Computed values

With DFT (PBEsol), we obtain for HgSbP in R3m a volume of 24.8 A^3/atom.

With HSE06 hybrid DFT, we obtain for CuSn in R3̄m (remark: doubtful: it includes the strain energy of another functional's geometry) a relative energy E_rel (reference: P63/mmc structure) of 145.1 meV per atom.

With DFT (PBEsol), we obtain for FeRuTiGe in F4̄3m (remark: without LO-TO splitting) a highest Γ-point phonon frequency of 270 cm-1.

With r2SCAN-L, we obtain for Sn₂RbCsO₃ in R3̄m (at a pressure of 3 GPa) a volume of 22.7 A^3/atom.

Calculations on W3Fe5 in P4/mmm (at 1.5 GPa) with LDA (VWN) yield a total magnetic moment per atom of 1.12 μB/atom.

Calculations on Ga₃Ba₃Ge₂SbO₁₄ in P321 with r2SCAN meta-GGA yield a ΔE_f of -2.37 eV/atom.

Calculations on B₄PAsSb₂ in Pmm2 (at a pressure of 4 GPa) with PET-MAD-S 1.6 (machine-learned potential) yield a volume of 14.8 A^3/atom.

Calculations on SnZn₆Y₂ in P3̄m1 with HISS yield a density of states within about 0.2 eV of the Fermi energy of 0.493 states/eV per atom.

Calculations on AlCuSeTe in I2₁2₁2₁ with SCAN yield a calculated bandgap of 1.12 eV.

Calculations on In₂Zn₂MgO₆ in R3m ((112̄0) biaxial strain, ε = -2%) with MACE-MPA-0 (machine-learned potential) yield a strain energy of 5.327 meV per atom and an avg. in-plane stress (+ = tension) of -3.166 GPa.

With DFT (PBEsol), we obtain for Al₂GaFe₃ in P4/mmm an a-axis lattice constant of 2.851 Å, a length of lattice vector c of 8.525 Å, a crystal density of 6.980 g/cm^3, an average nearest-neighbor distance ⟨d_NN⟩ of 2.457 Å, a minimum first-shell coordination distance d_min of Ga of 2.458 Å and a longest Ga bond length in the first coordination shell of 2.458 Å.

Calculations on Al₂GaPSb₂ in P3m1 ((0001) biaxial strain, ε = +3.6%) with MS-B86bl yield a volume of 28.4 A^3/atom.

With PET-OMAD-S (machine-learned potential), we obtain for GaAlIn₂As₂Sb₂ in Pm ((001) biaxial strain, ε = +3%) a strain energy of 15.17 meV per atom and an avg. in-plane stress (+ = tension) of 2.778 GPa.

With HSE06 hybrid DFT, we obtain for GaRh₂Ba₂ in R3̄m a calculated bandgap of 0.00 eV.

With DD-RSH-CAM, we obtain for MgLaAsO in P4/nmm a calculated bandgap of 2.13 eV.

Calculations on CoYP₂ in I4̄m2 with DFT-LDA yield a volume of 15.7 A^3/atom.